DFT results

r²SCAN predicts that rhombohedral Y2LaB6 in R-3m, #166 (+3% biaxial strain in the (0001) plane, other dimensions held) has a theoretical band gap of 0.00 eV. HSE gives orthorhombic AlCo2Nb2 in Immm, #71 a Debye temperature from elastic constants of 319.9 K. HSE predicts that rhombohedral GaMg2N in R-3m, #166 has a density of states within about 0.2 eV of the Fermi energy of 0.182 states/eV per atom and a ⟨vF⟩ of 5.796 10⁵ m/s. MACE-MPA-0 (machine-learned potential) gives VCr4Mo2 in R-3m a C44 of 123.3 GPa, an isotropic Poisson ratio (VRH) of 0.346, a polycrystalline longitudinal sound velocity of 7.072 km/s, an aggregate shear-wave velocity VS of 3.432 km/s and a Debye temperature from elastic constants of 485.2 K. r²SCAN-L gives orthorhombic Au5Mn in Pmmn, #59 (spins ferromagnetic) a net spin moment of 0.73 μB/atom. SevenNet-l3i5+D3(BJ) (machine-learned potential) gives triclinic SnTeS4 in P-1, #2 (-0.5% biaxial strain in the (100) plane) a strain energy of 0.227 meV per atom and an average in-plane stress (tensile positive) of -0.319 GPa. GGA-PBEsol predicts that orthorhombic CoFe3 in Immm, #71 has a volume per atom of 11.1 Å³/atom. r²SCAN predicts that monoclinic Ni2Co in C2/m, #12 (remark: doubtful: it includes the strain energy of another functional's geometry) has a ΔHf of -0.01 eV atom⁻¹.